Computed values

LAK on r2SCAN geometries run on amorphous InGaZnO4 (cooled at 3 K/ps), Ga atom (bonded to 4 O; 2.64 Å from the defect) at interstitial H (charge -1; as H on metal; nearest metals Ga at 1.6 Å, Zn at 1.8 Å, Zn at 2.5 Å, Ga at 2.6 Å and Zn at 2.7 Å) (remark: such values missed their lab check; a learned potential made the glass; usually not the lowest form at this charge) finished: quadrupole coupling C_Q of ⁷¹Ga = 23.5 MHz
r2SCAN-D4//ωB97X-D3(BJ) run on F atom loss from gaseous SiH₂FI to form SiH₂I (remark: not checked against measurements) finished: bond dissociation energy at 0 K = 6.24 eV
DFT (PBEsol) run on perovskite SrTiO₃ with 1 Ti replaced by Y and 1 O by F in a supercell of 4 formula units, lowest arrangement found, stress-free, space group P1, pseudocubic axes a ≤ b ≤ c (remark: the same calculation in PBEsol on the r2SCAN+rVV10 structure missed its lab check) finished: optical permittivity along a = 5.15, optical permittivity along b = 4.68, optical permittivity along c = 4.88
ωB97X-D3(BJ) run on gaseous ZrH2F⁺, singlet, cation of: fluorodihydridozirconium finished: harmonic wavenumber (mode 1 of 6 in ascending order) = 419 cm-1, harmonic wavenumber (mode 2 of 6 in ascending order) = 456 cm-1, harmonic wavenumber (mode 3 of 6 in ascending order) = 550 cm-1, harmonic wavenumber (mode 4 of 6 in ascending order) = 784 cm-1, harmonic wavenumber (mode 5 of 6 in ascending order) = 1868 cm-1, harmonic wavenumber (mode 6 of 6 in ascending order) = 1891 cm-1
transition-state theory on r2SCAN+rVV10 run on lone Ru ad-atom directly on GaN(101̄0), with no layer in between (remark: this method missed its lab check on barriers) finished: rate per path of hopping in the easiest direction (25 °C) = 1.6e+09 s⁻¹, rate per path of hopping in the easiest direction (100 °C) = 6.4e+09 s⁻¹, rate per path of hopping in the easiest direction (250 °C) = 3.2e+10 s⁻¹, rate per path of hopping in the easiest direction (400 °C) = 7.7e+10 s⁻¹
r2SCAN + Landauer transport run on Sc at the (10-11)[1-210] symmetric tilt grain boundary in hcp Ru, substituting for Ru, 7.6 solute atoms per nm² (remark: this method missed its lab check on pure metals' clean boundaries; may not be converged) finished: specific resistance added to the clean boundary's = 0.678 fΩ m², specific resistance = 0.963 fΩ m², mean electron reflection probability = 61.0 %, Landauer conductance per area = 0.6338 ×10¹⁵ S/m²
LAK on r2SCAN geometries run on amorphous In-Ga oxide (In:Ga = 1:5), H atom (neighbours Ga at 1.74 Å (which has 4 O), In at 1.95 Å (5 O); nearest O at 2.43 and 2.58 Å) at interstitial H (charge -1; as H on metal; nearest metals Ga at 1.7 Å, In at 2.0 Å, Ga at 3.1 Å, Ga at 3.2 Å and Ga at 3.2 Å) (remark: such values missed their lab check, which had only other elements; a learned potential made the glass; usually not the lowest form at this charge; includes a lasting rearrangement of the glass) finished: quadrupole coupling C_Q of ²H = 0.047 MHz, field-gradient asymmetry η = 0.50
rev-vdW-DF2 run on H in place of one Si atom 3.1 Å below the Si-terminated C54-TiSi2(111) surface, axes a < b < c, H sits at the side of the vacancy, whose formation is included (remark: the clean surface is partly reconstructed) finished: height of H above the clean surface's top atoms = -4.17 Å, displacement of H from the lattice site = 1.13 Å, distance from H to the nearest Ti = 1.86 Å, distance from H to the nearest Si = 2.16 Å, Bader charge of H = -0.44 e, largest displacement of a host atom = 1.04 Å
r2SCAN meta-GGA run on polar orthorhombic (Pca21) HfO2 with Mg on 3.12% of the cation sites and compensating vacancies on 1.56% of the O sites, (111) film at +3% biaxial strain, one quasi-random Hf31MgO63 cell, single domain, axis 1 the long one and 3 along the polarization as counted from fluorite (remark: not checked against measurements) finished: elastic constant C11 = 121 GPa, elastic constant C22 = 347 GPa, elastic constant C33 = 347 GPa, elastic constant C23 = 85 GPa, elastic constant C13 = -3 GPa, elastic constant C12 = 29 GPa
HSE06 hybrid DFT run on α-quartz SiO₂, Cr atom occupying a Si lattice site, charge 0, spin 1, about C2 symmetry, nucleus: Si with 4 O at 1.61 to 1.62 Å, 3.13 Å from the atom with the most spin, mean of 2 alike, the higher in isotropic coupling's size of 2 such finished: net spin on the atom (in its Voronoi cell) = 0.005 electrons, net s spin on the atom (in its PAW sphere) = 0.001 electrons, net p spin on the atom (in its PAW sphere) = 0.002 electrons, net d spin on the atom (in its PAW sphere) = 0.001 electrons
r2SCAN+rVV10 run on antipolar o-HfO₂ (011) film (Pbca, freestanding, 12 cation layers thick), indexed on a 10.0 × 5.2 × 5.0 Å cell, bare (remark: not checked against measurements; the k-mesh can miss a band edge) finished: ionisation energy (mean of both faces) = 6.71 eV, electron affinity (mean of both faces) = 2.12 eV, theoretical band gap (counting any surface states) = 4.58 eV
r2SCAN meta-GGA run on cubic ZrN (zirconium nitride) in Fm3̄m, No. 225, F at an interstitial site, most stable site, F next to 4 Zr and 4 N, F taken from HF with release of H2 (remark: not checked against measurements) finished: solution energy (without zero-point energy) = 2.57 eV, solution energy (with zero-point energy) = 2.56 eV
RPBE on r2SCAN+rVV10 geometries run on wurtzite Al₀.₆₇Sc₀.₃₃N(0001) film sandwiched between two Al(111) electrodes under short-circuit boundary conditions, 8 cation planes thick, ordered alloy with zigzag chains of the rarer cation, fcc Al strained to fit the film, abrupt single-domain model, with 1/3 H added for each outermost cation at its top interface, polarized away from the top interface (remark: not checked against measurements; an electrode reconstructed) finished: out-of-plane electric field in the film (negative if it opposes the polarization) = 0.8 MV/cm
rev-vdW-DF2 run on N(CH₃)₃ adsorbate on Al-terminated γ-TiAl (110) finished: zero-point energy change on adsorption = 0.07 eV, net Bader charge on the adsorbate = -0.12 e, work function change on adsorption (one adsorbate per 1.37 nm²) = -0.81 eV, highest harmonic wavenumber of the adsorbate = 3025 cm-1
HSE06 on r2SCAN geometries run on amorphous indium gallium zinc oxide with an atomic ratio of In:Ga:Zn = 3:1:2, O atom (bonded to 1 In, 1 Ga and 2 Zn; 3.71 Å from the defect) at interstitial H (charge +1; as a hydroxyl; nearest metals Zn at 2.3 Å, Zn at 2.3 Å, Zn at 2.5 Å, In at 2.6 Å and In at 2.7 Å) (remark: such values missed their lab check; a learned potential made the glass) finished: quadrupole coupling C_Q of ¹⁷O = -2.29 MHz
PBE0-D3(BJ)//ωB97X-D3(BJ) run on electron-induced dipolar dissociation (DD) of an isolated SnF molecule into Sn⁺ and F⁻ (remark: not checked against measurements) finished: thermochemical threshold energy at 0 K = 8.75 eV
r2SCAN on HSE06 geometries run on diamond cubic Si, Nb at an interstitial site, charge 0, spin 1/2, about C3v symmetry, nucleus: Si with 4 Si at 2.35 to 2.36 Å, 6.09 Å from the atom with the most spin, mean of 6 alike (remark: sensitive to the k-mesh) finished: net spin on the atom (in its Voronoi cell) = 0.005 electrons
optB88-vdW//rev-vdW-DF2 run on decomposition of chemisorbed or physisorbed CH₃CH₂CH₂CH₃ to surface-bound CH₃CH₂CH₂CH₂ and H on Ni/Si-terminated NiSi(111) (remark: not checked against measurements) finished: reaction energy (each species adsorbed separately) = -0.83 eV
r2SCAN meta-GGA run on TiN in Fm-3m, cleavage on the (311) plane, with a stepped cut in a cell of 5.18 × 5.98 Å at 107° (remark: not checked against measurements; r2SCAN probably overstates the clean faces' magnetism) finished: relaxed work of separation (both faces together, for the lowest structure found in r2SCAN) = 4.91 J/m²
DFT (PBEsol) run on interstitial C at the asymmetric 52.2° grain boundary (3 -4 0)/(2 -11 10) (Σ75) in bcc W, site ranked 2 of 135 from the most stable by a learned potential, 0.66 solute atoms per nm² (remark: not checked against measurements) finished: segregation energy from its most stable site in bulk W (negative if bound) = -2.77 eV
HSE06-D3//r2SCAN+rVV10 run on acetylacetone (enol) adsorbed on fluorinated wurtzite ZnO(10-10), with 11.9 F per nm², coverage 0.75 per nm², reacted: split into C5H7O2 (on Zn) and H (on O), 1 O-H bond opened (remark: not checked against measurements; the surface is metastable, as it has a lower form; other products may be lower) finished: reactive adsorption energy from the gas (negative if exothermic) = -1.19 eV
HSE06 on r2SCAN geometries run on amorphous In-Zn-O with In:Zn = 1:1, O atom (bonded to 2 In and 2 Zn; 3.15 Å from the defect) at an O vacancy holding two H (charge +2; as one H on metal and a hydroxyl; the missing O was bonded to 4 In; nearest metals In at 2.0 Å, In at 2.1 Å, In at 2.4 Å, In at 2.6 Å and In at 3.5 Å) (remark: such values missed their lab check; a learned potential made the glass; the sign means little, as η is near 1) finished: quadrupole coupling C_Q of ¹⁷O = -1.62 MHz
rev-vdW-DF2//r2SCAN+rVV10 run on reconstructed clean β-Ga₂O₃(010) surface after replacement of 5.1 O atoms per nm² with 2 F each, removal of one surface atom as GaF3(g), 1.37 nm² cell (remark: not checked against measurements; a rebuilt layer, which a real surface needn't reach; an upper bound) finished: removal energy (at the easiest site found, with any ligands taken from the surface) = 3.89 eV
transition-state theory on ωB97M-V//r2SCAN+rVV10 run on AlN(0001), with NH2 on three in four of the top Al atoms and NH3 on the rest, reaction N-H* + MoO2Br2 → N-MoO2Br* + HBr, 1.00 nm² cell, gas at 10 Pa (remark: r2SCAN+rVV10 missed its lab check on sticking probabilities; the polar slab has an unscreened field) finished: log10 of the reaction probability per collision (250 °C) = -4.5
r2SCAN meta-GGA run on Sc6Pb5 in Ibam, axes c < a < b finished: lattice constant a = 8.954 Å, lattice constant b = 19.363 Å, lattice constant c = 6.235 Å
ωB97M-V//ωB97X-D3(BJ) run on gaseous GaMe(SMe), name: (methanethiolato)(methyl)gallium finished: Ga 4p share of the orbital emptied by vertical ionization = 33 %, Ga 4s share of the orbital emptied by vertical ionization = 26 %, S 3p share of the orbital emptied by vertical ionization = 17 %, C 2p share of the orbital emptied by vertical ionization = 11 %, share of the orbital emptied by vertical ionization that lies outside the free atoms' occupied shells = 8 %, root-mean-square radius of the orbital emptied by vertical ionization = 2.0 Å
LAK on r2SCAN geometries run on P-4m2 phase of Si₃Ge with carbon substituted for 6.25% of its germanium atoms (7.5×10²⁰ dopants per cm³), ordered alloy, periodic array of neutral dopants, at the undoped r2SCAN lattice, no spin-orbit coupling (remark: the same calculation in HSE06 missed its lab check) finished: theoretical change in the band gap on doping (between the host-like band edges) = 0.026 eV
r2SCAN meta-GGA run on cubic Rh in Fm3̄m, No. 225, freestanding (110) thin film (t = 0.94 nm), 7 atomic layers (remark: this method missed its lab check on elements' work functions; magnetic here, unlike the bulk, perhaps spuriously) finished: work function = 4.67 eV
r2SCAN+rVV10 on r2SCAN geometries run on Na atom inserted into amorphous Na₂Si₂O₅, Fermi level at mid-gap (remark: not checked against measurements; a learned potential made the glass) finished: most stable charge state = 1 e
LDA on rescaled PBEsol geometries run on cubic Al (132) surface in Fm3̄m, No. 225, unreconstructed, vicinal to (111) (remark: not checked against measurements) finished: work function = 4.30 eV [expt.: Al (fcc, Fm-3m): work function 4.08 eV]
r2SCAN meta-GGA run on amorphous indium gallium zinc oxide with an atomic ratio of In:Ga:Zn = 2:1:2, Zn atom (bonded to 4 O; 2.79 Å from the defect) at interstitial H (charge -1; as a hydroxyl; nearest metals In at 2.6 Å, In at 2.6 Å, Zn at 2.7 Å, Zn at 2.8 Å and Zn at 3.0 Å) (remark: not checked against measurements; a learned potential made the glass; it may ionize in a larger cell; metals trap two of the electrons, and in HSE06 such forms are almost never as stable as charge +1; includes a lasting rearrangement of the glass; without the cell's charged background, about 0.2 eV higher per unit of positive charge; with the core hole its sign may differ) finished: initial-state Zn 1s binding-energy shift (relative to its element's mean in the defect-free film) = 0.46 eV, initial-state Zn 1s binding-energy shift (relative to the same atom without the defect) = 0.35 eV
PBE0-D3(BJ)//ωB97X-D3(BJ) run on gaseous MoO2(NMe2)⁻, singlet, anion of: (dimethylamido)dioxomolybdenum finished: electronic energy of the triplet relative to the singlet = 0.18 eV